First-principles data

transition-state theory on r²SCAN+rVV10 gives the reaction [C6H6N]* + Mo(NMe2)4 → NMe2* + [C6H6N]Mo(NMe2)3 (Mo(NMe2)4 = tetrakis(dimethylamido)molybdenum) at a full inhibitor layer of aniline (bound by aniline → C6H6N* + ½ H2; 4.5 per nm²) on bare TiN(100) (1.78 nm² cell, gas at 10 Pa) (remark: not checked against measurements; from a constrained structure, not a true saddle; with estimated vibrations) a base-10 logarithm of the reactive sticking coefficient, 250 °C of -44.6.